Calculations on alpha-MnSe (Fm3̄m, no. 225) with r2SCAN, quasi-harmonic to first order yield a mean linear thermal expansion coefficient at 300 K from r2SCAN of 16.2 ×10⁻⁶ K⁻¹, a mean αL (r²SCAN, 300–1000 K) of 16.6 ×10⁻⁶ K⁻¹, a r2SCAN Grüneisen parameter γ at 300 K of 1.73 and a constant-volume thermal pressure coefficient at 300 K from the r2SCAN functional of 3.47 MPa/K.